{"formula": "BaAgAs", "sg": "#194", "case": "CB electrons", "xc": "HSE06+SOC", "Seebeck coefficient (1e+18 cm⁻³ doping, 300 K) [uV/K]": -373, "Seebeck coefficient (1e+19 cm⁻³ doping, 300 K) [uV/K]": -244, "Seebeck coefficient (1e+20 cm⁻³ doping, 300 K) [uV/K]": -145, "Seebeck coefficient (1e+21 cm⁻³ doping, 300 K) [uV/K]": -58}
{"formula": "Ti3SnO8", "sg": "#3", "case": "CB electrons", "xc": "HSE06+SOC", "Seebeck coefficient (1e+18 cm⁻³ doping, 300 K) [uV/K]": -554, "Seebeck coefficient (1e+19 cm⁻³ doping, 300 K) [uV/K]": -357, "Seebeck coefficient (1e+20 cm⁻³ doping, 300 K) [uV/K]": -171, "Seebeck coefficient (1e+21 cm⁻³ doping, 300 K) [uV/K]": -52}
{"formula": "ordered InAs0.75P0.25", "sg": "#215", "case": "hole carriers", "xc": "r²SCAN+SOC", "remark": "The undoped crystal's own electrons and holes change the coefficient by 10 μV/K or more up to 10¹⁸ per cm³ at 600 K and up to 10¹⁹ at 900 K, and the second set's often at heavier doping and lower temperature too. Those values, of which some even have their sign reversed, hang on the gap, and on giving electrons and holes the same relaxation time. r2SCAN usually makes a gap too narrow. HSE06 gives these bands a gap of 0.57 eV", "Seebeck coefficient (1e+18 cm⁻³ doping, 300 K) [uV/K]": 452, "Seebeck coefficient (1e+19 cm⁻³ doping, 300 K) [uV/K]": 260, "Seebeck coefficient (1e+20 cm⁻³ doping, 300 K) [uV/K]": 109, "Seebeck coefficient (1e+21 cm⁻³ doping, 300 K) [uV/K]": 43}
{"formula": "SmTiO3Cl", "sg": "C2/m", "case": "holes", "xc": "HSE06", "Seebeck coefficient (1e+18 cm⁻³ doping, 300 K) [uV/K]": 754, "Seebeck coefficient (1e+19 cm⁻³ doping, 300 K) [uV/K]": 556, "Seebeck coefficient (1e+20 cm⁻³ doping, 300 K) [uV/K]": 359, "Seebeck coefficient (1e+21 cm⁻³ doping, 300 K) [uV/K]": 170}
{"formula": "LiAg3O2", "sg": "#72", "case": "CB electrons", "xc": "HSE06+SOC", "Seebeck coefficient (1e+18 cm⁻³ doping, 300 K) [uV/K]": -506, "Seebeck coefficient (1e+19 cm⁻³ doping, 300 K) [uV/K]": -309, "Seebeck coefficient (1e+20 cm⁻³ doping, 300 K) [uV/K]": -130, "Seebeck coefficient (1e+21 cm⁻³ doping, 300 K) [uV/K]": -32}
{"formula": "NaInS2", "sg": "#166", "case": "CB electrons", "xc": "r²SCAN+SOC", "Seebeck coefficient (1e+18 cm⁻³ doping, 300 K) [uV/K]": -487, "Seebeck coefficient (1e+19 cm⁻³ doping, 300 K) [uV/K]": -291, "Seebeck coefficient (1e+20 cm⁻³ doping, 300 K) [uV/K]": -119, "Seebeck coefficient (1e+21 cm⁻³ doping, 300 K) [uV/K]": -32}
{"formula": "Ag3Sn2Si3P6", "sg": "I-43m", "case": "electrons", "xc": "HSE06+SOC", "Seebeck coefficient (1e+18 cm⁻³ doping, 300 K) [uV/K]": -480, "Seebeck coefficient (1e+19 cm⁻³ doping, 300 K) [uV/K]": -286, "Seebeck coefficient (1e+20 cm⁻³ doping, 300 K) [uV/K]": -119, "Seebeck coefficient (1e+21 cm⁻³ doping, 300 K) [uV/K]": -43}
{"formula": "AgScS2", "sg": "#164", "case": "CB electrons", "xc": "HSE06+SOC", "Seebeck coefficient (1e+18 cm⁻³ doping, 300 K) [uV/K]": -536, "Seebeck coefficient (1e+19 cm⁻³ doping, 300 K) [uV/K]": -339, "Seebeck coefficient (1e+20 cm⁻³ doping, 300 K) [uV/K]": -158, "Seebeck coefficient (1e+21 cm⁻³ doping, 300 K) [uV/K]": -51}